Computed values

Q: What does r2SCAN ΔSCF on r2SCAN+rVV10 geometries give for a C atom (in a molecule with no bond to the surface; bonded to H, O and C) of intact adsorbed benzaldehyde on α-cristobalite SiO2 (101) with a trimethylsiloxy grafting density of 2.4 nm⁻² and a surface OH density of 2.4 nm⁻² (coverage 0.61 per nm²) (remark: not checked against measurements; one of several forms of this termination; at best metastable, as a reacted form is lower; less sure, as electrons probably drifted into a level that the hole pulls down)?
A: The core-level C 1s binding-energy shift (relative to C bonded to H, O and C in gaseous benzaldehyde) is -0.65 eV and the final-state (screening) part of the C 1s shift (relative to C bonded to H, O and C in gaseous benzaldehyde) is -1.07 eV.